DFT results

compound	symmetry	method	result
FeRh4CuIn2	P4/mmm	r2SCAN	closest Fe–Rh contact distance 2.67 Å; closest Rh–In contact distance 2.67 Å; closest Rh–Cu contact distance 2.69 Å
Cu3Mo2O8(OH)2	P-1	r2SCAN	closest O–H contact distance 0.97 Å; closest Mo–O contact distance 1.75 Å; closest Cu–O contact distance 1.92 Å
Fr2LiInAs2	Ibam	r2SCAN+rVV10	closest In–As contact distance 2.71 Å; closest Li–As contact distance 2.82 Å; closest Fr–As contact distance 3.65 Å
BaAgAu3	Cmcm	r2SCAN	closest Ag–Au contact distance 2.70 Å; closest Ba–Au contact distance 3.39 Å
Zr2Co2Zn3	C2/m	r2SCAN	nearest-neighbour Co–Co distance 2.21 Å; closest Co–Zn contact distance 2.41 Å; closest Zr–Co contact distance 2.60 Å
K2Cu3(SeO3)4	P-1	r2SCAN	closest Se–O contact distance 1.65 Å; closest Cu–O contact distance 1.92 Å; closest K–O contact distance 2.74 Å
CaAgGa3	I4mm	r2SCAN	closest Ag–Ga contact distance 2.55 Å; nearest-neighbour Ga–Ga distance 2.61 Å; closest Ca–Ga contact distance 3.18 Å
CaMg8	I4/mmm	r2SCAN	nearest-neighbour Mg–Mg distance 3.09 Å; closest Ca–Mg contact distance 3.31 Å
Sr2Pd6BiSb	C2/m	r2SCAN	closest Pd–Sb contact distance 2.60 Å; closest Pd–Bi contact distance 2.69 Å; closest Sr–Pd contact distance 3.27 Å
La8S	P-62m	r2SCAN	closest La–S contact distance 3.02 Å; nearest-neighbour La–La distance 3.57 Å
Hf2RuAu	P4/mmm	r2SCAN	closest Hf–Ru contact distance 2.80 Å; closest Hf–Au contact distance 2.95 Å
Rb2KTlF4	P2/m	r2SCAN	closest K–F contact distance 2.71 Å; closest Tl–F contact distance 2.76 Å; closest Rb–F contact distance 2.77 Å